{"compound": "H at the Σ5 (310)[001] symmetric tilt grain boundary in bcc W", "system": "most stable site, one solute atom per 0.79 nm²", "method": "r2SCAN meta-GGA", "shortest H-W distance from the solute [Å]": 1.95, "Bader charge of the H solute [e]": -0.46, "Voronoi volume of the H solute [Å³]": 10.8}